DFT results

r²SCAN+rVV10 gives rearranged bare-surface C54-TiSi2(001) with 3.8 N atoms per nm² adsorbed (1.57 nm² surface cell) (remark: a rebuilt layer, which a real surface needn't reach; from a provisional projection) an average N–Si ICOHP of added N atoms bonded to 2 Si and 2 Ti of -7.55 eV, a mean ICOBI(N–Si) bond order, added N bonded to 2 Si and 2 Ti of 0.77, an avg. N–Ti ICOHP, added N bonded to 2 Si and 2 Ti of -2.74 eV and a mean ICOBI(N–Ti) bond order, added N bonded to 2 Si and 2 Ti of 0.45.